Formula & Symmetry & System & Theory & Remark & Result \\
\hline
cubic boron arsenide & #216 & Co replacing B & r²SCAN & - & nearest-neighbour Co–As distance, charge state +1 2.21 angstrom; distance of the Co atom from the lattice site, charge +1 0.01 angstrom; nearest-neighbour Co–As distance, charge state 0 2.21 angstrom; distance of the Co atom from the lattice site, charge 0 0.01 angstrom \\
In3AlAs4 & P-43m & interstitial Co, an ordered alloy & r2SCAN+rVV10 & - & nearest-neighbour Co–As distance, charge state +2 2.51 angstrom; nearest-neighbour Co–As distance, charge state +1 2.43 angstrom \\
CuAu-I GaAlAs2 & - & Co replacing Al, ordered alloy & r²SCAN & this charge state isn't settled & nearest-neighbour Co–As distance, charge state 0 2.35 angstrom; distance of the Co atom from the lattice site, charge 0 0.01 angstrom \\
cubic aluminum arsenide & - & Co replacing Al & r²SCAN & - & nearest-neighbour Co–As distance, charge state 0 2.38 angstrom; distance of the Co atom from the lattice site, charge 0 0.02 angstrom; nearest-neighbour Co–As distance, charge state -1 2.40 angstrom; distance of the Co atom from the lattice site, charge -1 0.03 angstrom \\